LaRhSb(100) slab [F-43m, cubic] by r2SCAN -> workfunction 3.6 eV